Relaxed structures from a DFT study of the aqueous equilibrium [VO(H2O)5]²⁺ + HPO4²⁻ ⇌ [VO(HPO4)(H2O)4] + H2O; ligand, in any protonation state: phosphate

They can include metastable forms and fragments. Learned potentials proposed many of the starting structures.

A dissolved species (9 H, 9 O, 1 P and 1 V atoms, doublet), relaxed in B3LYP-D4 in a continuum of water:
20
pbc="F F F"
V -0.672 -0.495 -0.635
O -0.918 1.048 0.486
P 0.105 2.178 0.861
O 1.117 1.625 1.839
O 0.659 2.798 -0.405
O -0.77 3.335 1.563
O -1.436 -1.676 0.933
O 0.284 -2.169 -1.486
O 0.484 0.669 -1.851
O -1.987 -0.62 -1.517
O 1.165 -0.798 0.675
H 0.658 1.578 -1.425
H -1.061 3.112 2.464
H -1.89 -2.492 0.663
H 0.595 -2.856 -0.871
H -0.749 -1.946 1.567
H 2.003 -0.984 0.224
H 1.337 0.299 -2.13
H -0.234 -2.633 -2.166
H 1.313 0.029 1.212

A dissolved species (7 H, 8 O, 1 P and 1 V atoms, doublet), relaxed in B3LYP-D4 in a continuum of water:
17
pbc="F F F"
V 0.904 0.456 0.103
O 0.844 -0.776 -1.461
P -0.23 0.056 -2.224
O -0.372 1.229 -1.195
O -1.548 -0.864 -2.091
O 0.017 0.434 -3.636
O 1.686 -0.986 1.409
O -0.928 -0.933 0.752
O 0.072 1.571 1.655
O 2.27 1.253 -0.032
H -2.28 -0.61 -2.679
H 1.011 -1.529 1.85
H 2.297 -0.678 2.1
H -1.531 -0.514 1.386
H -1.483 -1.159 -0.017
H -0.851 1.848 1.527
H 0.122 1.201 2.553

A dissolved species (5 H, 7 O, 1 P and 1 V atoms, doublet), relaxed in B3LYP-D4 in a continuum of water:
14
pbc="F F F"
V 0.526 0.737 -0.26
O 1.171 -1.118 -0.263
P 0.135 -1.619 -1.33
O -0.628 -0.259 -1.503
O -0.852 -2.665 -0.629
O 0.668 -2.268 -2.549
O 1.515 1.678 -1.064
O -1.106 1.845 0.237
O 1.075 0.829 1.699
H -1.274 -2.34 0.186
H -1.28 2.16 1.141
H -1.963 1.633 -0.171
H 1.411 0.029 2.139
H 0.603 1.357 2.365

A dissolved species (7 H, 8 O, 1 P and 1 V atoms, doublet), relaxed in B3LYP-D4 in a continuum of water:
17
pbc="F F F"
V -0.223 -0.082 1.347
O 0.61 0.273 -0.403
P 0.764 -0.466 -1.732
O -0.214 -1.573 -1.944
O 0.759 0.621 -2.895
O 2.229 -1.057 -1.859
O 0.592 1.776 1.805
O -1.391 -1.489 0.401
O -1.748 0.598 2.178
O 0.661 -1.024 2.284
H 0.002 2.402 2.259
H -0.034 1.185 -2.927
H -2.514 0.012 2.273
H -2.352 -1.35 0.385
H -1.092 -1.66 -0.541
H 2.951 -0.424 -1.697
H 1 2.257 1.065

A dissolved species with 12 outer waters (33 H, 21 O, 1 P and 1 V atoms, doublet), relaxed in B3LYP-D4 in a continuum of water:
56
pbc="F F F"
V -0.75 -0.693 -1.612
O -1.173 0.907 -0.591
P -0.257 1.945 0.115
O 0.388 1.277 1.33
O 0.744 2.493 -0.899
O -1.188 3.128 0.587
O -1.765 -1.689 -0.167
O 0.18 -2.42 -2.257
O 0.72 0.411 -2.561
O -1.85 -0.688 -2.767
O 1.018 -0.998 -0.06
H 0.778 1.298 -2.098
H -1.311 3.23 1.603
H -1.69 -2.685 -0.107
H 0.595 -2.981 -1.56
H -1.643 -1.321 0.751
H 1.881 -0.833 -0.513
H 1.632 0.045 -2.471
H -0.38 -3.039 -2.816
H 0.937 -0.277 0.607
O -1.491 3.443 3.11
H -1.922 2.626 3.464
H -0.588 3.478 3.512
O 2.652 2.103 2.428
H 1.812 1.749 2.019
H 3.029 1.361 2.924
O 1.17 -3.713 -0.038
H 2.049 -4.112 0.042
H 1.25 -2.783 0.272
O 0.166 4.646 -2.477
H 0.371 3.864 -1.908
H 0.865 4.651 -3.146
O 3.388 2.151 -0.366
H 3.379 2.11 0.612
H 2.441 2.342 -0.584
O 3.164 -0.267 -1.552
H 3.407 0.593 -1.114
H 3.989 -0.728 -1.762
O -3.668 -2.795 -3.161
H -4.251 -2.633 -3.918
H -3.18 -1.955 -3.031
O -1.321 -0.6 2.28
H -0.83 -1.232 2.828
H -0.656 0.09 2.014
O -2.782 1.139 3.875
H -2.303 0.447 3.36
H -2.669 0.885 4.804
O -1.312 -4.097 -3.647
H -1.116 -4.077 -4.596
H -2.221 -3.716 -3.56
O -1.492 -4.329 -0.012
H -0.512 -4.323 0.075
H -1.823 -4.688 0.825
O 1.063 3.605 4.162
H 1.7 3.129 3.577
H 1.372 4.523 4.176

A dissolved species with 12 outer waters (29 H, 19 O, 1 P and 1 V atoms, doublet), relaxed in B3LYP-D4 in a continuum of water:
50
pbc="F F F"
V 1.287 1.735 -0.399
O 1.721 -0.2 -0.284
P 0.729 -0.639 -1.414
O 0.159 0.787 -1.734
O -0.41 -1.534 -0.802
O 1.335 -1.377 -2.563
O 2.461 2.534 -1.105
O -0.23 3.046 -0.147
O 1.6 1.824 1.59
H -0.9 -1.128 0.024
H -0.104 3.632 0.64
H -1.139 2.619 -0.024
H 1.227 1.046 2.127
H 1.275 2.655 2.014
O -2.039 0.564 -3.464
H -2.178 -0.403 -3.33
H -1.25 0.76 -2.914
O 0.583 -0.205 2.855
H 1.164 -0.969 2.602
H 0.537 -0.178 3.841
O -2.534 1.893 0.299
H -3.057 2.388 0.949
H -3.111 1.815 -0.515
O 0.442 -0.107 5.595
H 0.627 0.778 5.949
H -0.444 -0.321 5.928
O 0.453 4.225 2.217
H 0.988 5.034 2.262
H -0.213 4.313 2.918
O -1.579 -0.539 1.205
H -0.864 -0.366 1.866
H -1.93 0.343 0.933
O -2.29 -2.153 -2.831
H -3.158 -2.36 -2.452
H -1.691 -2.069 -2.06
O 3.668 -0.345 -3.633
H 2.84 -0.729 -3.264
H 4.004 -1.022 -4.238
O -3.988 1.622 -1.925
H -3.304 1.26 -2.552
H -4.254 2.476 -2.3
O 1.151 -4.302 0.625
H 1.338 -4.222 -0.344
H 0.186 -4.25 0.696
O 2.259 -2.013 1.734
H 1.855 -2.844 1.388
H 2.203 -1.391 0.975
O 1.779 -4.038 -2.043
H 1.186 -4.551 -2.612
H 1.611 -3.094 -2.283
